DFT results

The reaction MoCl5 → MoCl4(CH3)* + Cl* (in which the surface's Si-C bond parts, with what it took from the surface in brackets) on amorphous SiO2 with 4.1 Si-CH3 per nm² (1.45 nm² cell, gas at 10 Pa) was studied in transition-state theory on rev-vdW-DF2//r2SCAN+rVV10 (remark: this method missed its lab check on sticking probabilities; may include the release of crowding strain; one patch of a glass that a learned potential made; the slab may have a lower form), where its log10 of the site-normalized net reaction rate in s⁻¹ at 150 °C, with competing channels neglected equals -21.9, its log10 of the site-normalized net reaction rate in s⁻¹ at 250 °C, with competing channels neglected equals -18.0, its log10 of the site-normalized net reaction rate in s⁻¹ at 350 °C, with competing channels neglected equals -15.3 and its log10 of the site-normalized net reaction rate in s⁻¹ at 450 °C, with competing channels neglected equals -13.4. the gas-phase dissociative ionization e⁻ + PCl2(OSiMe3) → PCl(OSiMe3)⁺ + Cl + 2 e⁻ was studied in PBE0-D3(BJ)//ωB97X-D3(BJ) (remark: not checked against measurements), where its thermochemical onset at 0 K equals 10.66 eV. anatase-type TiO2 doped with 1 Ti-site Sr and 2 O-site F per 8 formula units (energetically most favorable arrangement found, stress-free cell (P-42m)) was studied in r2SCAN+rVV10 (remark: not checked against measurements), where its CN_eff(Sr) equals 6, its maximum displacement of strontium atoms from their ideal sites equals 0.00 angstrom, its maximum displacement of oxygen atoms from their ideal sites equals 0.67 angstrom and its maximum displacement of fluorine atoms from their ideal sites equals 0.88 angstrom. Within optB88-vdW//rev-vdW-DF2, an adlayer of N(CH3)2 on Si-terminated NiSi2(111) (1.15 nm² cell) (remark: not checked against measurements) is found to have an E_f/adsorbate (mean) at 0.9 per nm², gas references CH4, NH3 and H2 of 0.78 eV, an E_f/adsorbate (mean) at 1.7 per nm², gas references CH4, NH3 and H2 of 0.76 eV, an E_f/adsorbate (mean) at 2.6 per nm², gas references CH4, NH3 and H2 of 0.75 eV, an E_f/adsorbate (mean) at 3.5 per nm², gas references CH4, NH3 and H2 of 0.79 eV, an E_f/adsorbate (mean) at 4.3 per nm², gas references CH4, NH3 and H2 of 0.91 eV and an E_f/adsorbate (mean) at 5.2 per nm², gas references CH4, NH3 and H2 of 1.12 eV. Within r2SCAN on r2SCAN+rVV10 geometries, substitutional hafnium at the Zr site in the 180° polarization domain wall lying on (100) in Pca2_1 ZrO2 (with the tetragonal pattern reversed and the polar layers in register, charge 0, defect at (0, 0, 0) of the non-polar parent's cell, one defect per 51 Å² of wall, wall moving with oxygen crossing the cation plane) (remark: not checked against measurements) is found to have a domain-wall step barrier through the defect, easier direction of 0.087 eV, an activation energy of the single wall step that crosses the defect, taken in the harder direction of 0.110 eV, an overall activation energy for the domain wall to cross the defect, easier direction of 0.120 eV, an overall energy barrier for the domain wall to pass the defect, harder direction of 0.125 eV and a total barrier to moving the same area of domain wall with no defect present of 0.071 eV. a freestanding anatase-phase (I41/amd) TiO2 nanosheet with (100) faces and 8 cation layers (7 adsorbed H2O per face in a 2×1 cell (72 Å²)) was studied in PBEsol on r2SCAN+rVV10 geometries (remark: the same calculation in r2SCAN+rVV10 missed its lab check), where its surface energy γ (mean of both faces, relative to the crystal and free H2O at 0 K) equals -0.65 J/m2 and its integral adsorption energy per H2O, starting from the uncovered film (negative for exothermic uptake) equals -0.861 eV. Within ωB97M-V//ωB97X-D3(BJ), the gas-phase dissociation Te(tBu)2⁻ (in loosely held pieces) → Te(tBu)⁻ + tBu (remark: not checked against measurements) is found to have a D(0 K) of 0.23 eV. Within LAK on r2SCAN geometries, a Zn atom (neighbours O at 1.89, 1.90 and 1.92 Å; nearest metal Zn at 2.89 Å; 2.37 Å from the defect) at interstitial H (charge 0; as H on metal; nearest metals Zn at 1.8 Å, Zn at 2.4 Å, Ga at 2.4 Å, In at 2.5 Å and In at 2.9 Å) in amorphous InGaZnO4 (remark: a learned potential made the glass; the isotropic part lacks core polarization; this form is never the stable one in HSE06) is found to have a contact hyperfine coupling to the Zn-67 nucleus of -13.7 MHz, a ⁶⁷Zn hyperfine principal value (smallest in magnitude) of -12.8 MHz, a principal value of A(⁶⁷Zn) with the second-largest magnitude of -13.2 MHz and a zinc-67 principal hyperfine parameter A of largest magnitude of -15.1 MHz. Within RPBE//rev-vdW-DF2, loss of one H atom from adsorbed CH3OH to the surface, forming CH2OH* and H*, on Al-terminated CuAl2(001) (θ phase) is found to have an E_a from the adsorbed reactant of 1.71 eV and a transition-state energy relative to the gas-phase reactant of 1.37 eV. Within r2SCAN ΔSCF on r2SCAN+rVV10 geometries, a surface Co atom (bonded to 7 Si, and to Si of the adsorbate; 0.4 Å below the adsorbate-free surface's top heavy atom) beside reacted SiH(NMe2)3 (split into C6H18N3Si (on Co and Si) and H (on Co)) on (111)-oriented CoSi2 with a bare surface ending in the atomic planes Si, Co, Si (adsorbate coverage of 0.91 per nm²) (remark: its lab check passed, but had no case like this; other products may be lower) is found to have a cobalt 2p3/2 core-electron binding energy shift (ΔCEBE) from the same level in the substrate of 0.34 eV, a Co 2p3/2 initial-state shift vs. the substrate line of 0.35 eV and a core-hole screening contribution to the Co 2p3/2 BE shift relative to the substrate signal of -0.01 eV. The reaction Ga(CH3CN)2* + 3 F* → Ga vacancy + GaF3(CH3CN)2(g) at a top Ga atom (originally bonded to 3 F and 2 O) on fluorinated β-Ga2O3(010) with 11.6×10¹⁴ F/cm² (A = 1.37 nm² per surface cell) was studied in rev-vdW-DF2//r2SCAN+rVV10 (remark: not checked against measurements; a state may be metastable; the surface is metastable, as it has a lower form), where its etch product desorption energy equals 4.07 eV. Within PBEsol ΔSCF on r2SCAN+rVV10 geometries, a Hf atom (in H2HfO2; bonded to 2 O, and to 3 O of the surface) of the adsorbed product of the step O-H* + O-Hf(OH)3* → (O)2Hf(OH)2* + H2O (earlier: HfCl4 binds at O-H and loses Cl as HCl, then H2O replaces the grafted group's Cl with OH, releasing HCl (three times)) on hydroxylated (0001) surface of α-Al2O3 with a bridging OH density of 15.3 nm⁻² (adsorbate coverage of 0.73 per nm²) (remark: its lab check passed, but had no case like this; its calibration, in a metal, may not carry over; the product may have lower forms; less sure for a transition metal in a compound) is found to have a Hf 4f7/2 core-electron binding energy (CEBE) from the adsorbate-free substrate's vacuum level on a scale anchored to one measured line of 19.83 eV. gaseous Sr(O2CH)2 (name: bis(formato)strontium) was studied in binary-encounter-Bethe (BEB) theory on Hartree-Fock orbitals with an ωB97M-V threshold (remark: not checked against measurements), where its total electron ionization (EI) cross-section maximum equals 11.7 Å² and its electron kinetic energy at the ionisation cross-section peak (E_peak) equals 90 eV. The reaction Si-O + HCl → Si-Cl + H-O of one molecule with one Si-O bond in F-doped silicon oxide (SiOF) with 7 at.% F (amorphous Si36F8O68 model) (at one 1.59 Å bond picked as typical, with the attacked Si bonded to 1 F and 3 O, and the leaving O to 2 Si at an angle of 153° to the bond, in the product) was studied in r2SCAN+rVV10 (remark: the glass is a bond-switching model; the attacked bond doesn't fully break), where its separation between the Si under attack and the departing O equals 1.81 angstrom, its distance from the molecule-derived Cl to the attacked Si site equals 2.09 angstrom, its distance between the Cl of the molecule and the transferred H equals 3.95 angstrom and its O(leaving)–H(transferred) distance equals 0.98 angstrom. gaseous TaF3 (10 Pa in N2 carrier gas at 100 Pa) was studied in unimolecular rate theory on CCSD(T)//PBE0-D3(BJ) (remark: the same calculation in ωB97M-V missed its lab check on main-group rates; the fastest channel needs a change of spin, so may be far slower; a ground state's spin is unsure), where its lg(k_upper / s⁻¹) at 100 °C, one-step unimolecular decomposition, sum over channels equals -73.6, its lg(k_upper / s⁻¹) at 200 °C, one-step unimolecular decomposition, sum over channels equals -55.2, its lg(k_upper / s⁻¹) at 300 °C, one-step unimolecular decomposition, sum over channels equals -43.3 and its lg(k_upper / s⁻¹) at 400 °C, one-step unimolecular decomposition, sum over channels equals -35.0. the pre-reaction complex of the gas-phase oxidative addition Mo(CO)5 + SiH2Cl2 → Mo(SiH2Cl)Cl(CO)5 (singlet state) was studied in ωB97X-D3(BJ), where its interatomic distance R(Si-Cl) for the bond cleaved during the reaction equals 2.06 angstrom, its Si-Cl Mayer bond order (bond broken by the reaction) equals 1.16, its r(Mo–Si) for the bond made in the reaction equals 2.56 angstrom, its MBO(Mo–Si) for the bond formed during the reaction equals 0.59, its r(Mo–Cl) for the bond made in the reaction equals 3.94 angstrom and its MBO(Mo–Cl) for the bond formed during the reaction equals 0.03.